DFT results

MPB, on r2SCAN+rVV10 with the gap of HSE06 predicts that 1T-HfS2 in P-3m1, #164 has a minimum pitch between two waveguides at 1310 nm of 1095 nm.

MPB, on r2SCAN with the gap of HSE06 predicts that Cu5AgAl6Si11P20Se4 in P1, #1 has a minimum pitch between two waveguides at 1310 nm of 1003 nm.

MPB, on r2SCAN with the gap of HSE06 predicts that LiCu3Tc6Te3S8 in R-3c, #167 has a minimum pitch between two waveguides at 1310 nm of 832 nm.

MPB, on r2SCAN with the gap of HSE06 predicts that CuAlSi2P4 in I-4, #82 has a minimum pitch between two waveguides at 1310 nm of 956 nm.

MPB, on r2SCAN with the gap of HSE06 predicts that YSbS3 in Pnma, #62 has a minimum pitch between two waveguides at 1310 nm of 987 nm.

MPB, on r2SCAN with the gap of HSE06 predicts that Ga4AlAs5 in I-4 has a minimum pitch between two waveguides at 1310 nm of 941 nm.

MPB, on r2SCAN with the gap of HSE06 gives LiCu3Re6Te3Se6S2 in R-3c, #167 a minimum pitch between two waveguides at 1310 nm of 918 nm.

MPB, on r2SCAN+rVV10 with the gap of HSE06 gives Rb2Cu2TiTe4 in P4_2/mcm, #132 a minimum pitch between two waveguides at 1310 nm of 1179 nm.

MPB, on r2SCAN with the gap of HSE06 predicts that chalcopyrite Ga0.5Al0.5As has a minimum pitch between two waveguides at 1310 nm of 1001 nm.

MPB, on r2SCAN+rVV10 with the gap of HSE06 predicts that WB2S4 in P3m1 has a minimum pitch between two waveguides at 1310 nm of 1005 nm.

MPB, on r2SCAN with the gap of HSE06 predicts that InGaAl5Sb6As in P1, #1 has a minimum pitch between two waveguides at 1310 nm of 888 nm.

MPB, on r2SCAN+rVV10 with the gap of HSE06 gives MoB2S4 in P3, #143 a minimum pitch between two waveguides at 1310 nm of 1011 nm.

MPB, on r2SCAN with the gap of HSE06 gives Sc7Sb9S24 in P1, #1 (gap: HSE06, wavelength: 1310, height: 262) a minimum pitch between two waveguides at 1310 nm of 964 nm.

MPB, on r2SCAN with the gap of HSE06 gives MgSb2Se4 in Pnma, #62 a minimum pitch between two waveguides at 1310 nm of 789 nm.